Calculated properties

Formula	Space group	Case	Theory	PBEsol decomposition energy ΔE_decomp (compound minus competing-phase mixture) [meV/atom]
IrGa3	P42/mnm	compare: mixture	PBEsol against the same mixture relaxed again	34